{"compound": "LiV2O5", "space_group": "Cm", "system": "element: Li", "method": "r2SCAN+U", "calculated Eg (Li fully extracted) [eV]": 2.49}
{"compound": "Li2BaMnV2O8", "space_group": "P-3", "method": "r2SCAN+U", "calculated Eg (Li fully extracted) [eV]": 2.59}
{"compound": "rhombohedral LiMgRhCl₆ (lithium magnesium rhodium chloride)", "space_group": "R3", "system": "element: Li", "method": "r2SCAN", "calculated Eg (Li fully extracted) [eV]": 0.00}